| Formula | System | Functional | Remark | Surface excess energy per unit area, averaged over both sides and referenced to the equally strained crystal [J/m^2] | Energy relative to the unstrained bulk monoclinic (P21/c) phase [meV per cation] | Electron potential energy in vacuum outside the positive polar surface minus that outside the negative one [eV] |
|---|---|---|---|---|---|---|
| a free-standing (101) film of 8 cation layers cut from polar orthorhombic (Pca21) HfO2 | polar axis c, at -1.5% biaxial strain, bare, faces named by its polarization as cut | r2SCAN on r2SCAN+rVV10 geometries | not checked against measurements; the film left that phase as it relaxed, and what it became depends on the search | 1.979 | 633.1 | 0.00 |